First-principles data

a tunnelling model on HSE06 + SOC predicts that a substitutional indium impurity at the a-Ti0.33(Si,Ge)0.67-on-Si0.5Ge0.5 contact (sample 4, atomic plane 2, Si site 1, first shell of 1 Ge and 3 Si) has a log₁₀(ρ_c in Ω·cm²) of -8.95.
a tunnelling model on HSE06 + SOC gives substitutional Sb on Si site 3 (4 Co and 2 Si neighbors) in layer 1 of the a-Co0.50Si0.50/Si interface (sample 2) a log₁₀(ρ_c in Ω·cm²) of -8.87.
a tunnelling model on r2SCAN (VASP, relaxed) gives As for Si in plane 2 (site 1, with 3 Ge and 1 Si as neighbours) at a contact of amorphous Ti0.50(Si,Ge)0.50 on Si0.5Ge0.5, wide sample 1 a log₁₀(ρ_c in Ω·cm²) of -9.06.
a tunnelling model on r2SCAN (VASP, relaxed) predicts that the In-doped a-Ti0.50Si0.50/Si contact (sample 10, dopant on Si site 2 in plane 3, with 4 Si neighbors) has a log₁₀(ρ_c in Ω·cm²) of -9.03.
a tunnelling model on HSE06 + SOC gives the B-doped a-Ti0.50Si0.50/Si contact (sample 1, dopant on Si site 1 in plane 4, with 4 Si neighbors) a log₁₀(ρ_c in Ω·cm²) of -9.03.
a tunnelling model on r2SCAN (VASP, relaxed) predicts that the C-doped a-Ti0.50Si0.50/Si contact (sample 14, dopant on Si site 4 in plane 3, with 4 Si neighbors) has a log₁₀(ρ_c in Ω·cm²) of -9.19.
a tunnelling model on HSE06 + SOC gives Al for Si in plane 4 (site 8, with 4 Si as neighbours) at a contact of amorphous Ti0.50Si0.50 on Si, wide sample 7 a log₁₀(ρ_c in Ω·cm²) of -9.10.
a tunnelling model on r2SCAN (VASP, relaxed, k points: 4) predicts that the Ga-doped a-Ti0.50Si0.50/Si contact (sample 1, dopant on Si site 1 in plane 3, with 4 Si neighbors) has a log₁₀(ρ_c in Ω·cm²) of -8.88.
a tunnelling model on HSE06 + SOC gives a-Ti0.50Si0.50/Si (wide contact sample 1, dopant: As_Si, plane 5, site 1, NN: 4 Si) a log₁₀(ρ_c in Ω·cm²) of -9.47.
a tunnelling model on r2SCAN (VASP, relaxed) predicts that S for Si in plane 4 (site 8, with 4 Si as neighbours) at a contact of amorphous Ti0.50Si0.50 on Si, wide sample 9 has a log₁₀(ρ_c in Ω·cm²) of -9.43.
a tunnelling model on r2SCAN (VASP, relaxed, k points: 6) predicts that the P-doped a-Ti0.50Si0.50/Si contact (sample 14, dopant on Si site 1 in plane 5, with 4 Si neighbors) has a log₁₀(ρ_c in Ω·cm²) of -9.51.
a tunnelling model on r2SCAN (VASP, relaxed, k points: 4) predicts that a substitutional phosphorus impurity at the a-Ti0.50(Si,Ge)0.50-on-Si0.5Ge0.5 contact (sample 9, atomic plane 3, Si site 2, first shell of 2 Ge and 2 Si) has a log₁₀(ρ_c in Ω·cm²) of -9.41.
a tunnelling model on r2SCAN (VASP, relaxed) predicts that interstitial Sn in the amorphous film of an a-Ti0.50Si0.50/Si contact (site 1, 1 Ti and 8 Si neighbors, sample 1) has a log₁₀(ρ_c in Ω·cm²) of -9.34.
a tunnelling model on r2SCAN (VASP, relaxed) gives substitutional S on Si site 4 (1 Co and 4 Si neighbors) in layer 2 of the a-Co0.50Si0.50/Si interface (sample 2) a log₁₀(ρ_c in Ω·cm²) of -9.36.
a tunnelling model on HSE06 + SOC gives an amorphous Ti0.50(Si,Ge)0.50 contact to Si0.5Ge0.5 with Ge replaced by Se in the film (site 12 of wide sample 7, neighbors: 4 Ti, 2 Ge) a log₁₀(ρ_c in Ω·cm²) of -8.54.
a tunnelling model on r2SCAN (VASP, relaxed) gives a substitutional boron impurity at the a-Ti0.50(Si,Ge)0.50-on-Si0.5Ge0.5 contact (sample 14, atomic plane 4, Si site 1, first shell of 2 Ge and 2 Si) a log₁₀(ρ_c in Ω·cm²) of -9.41.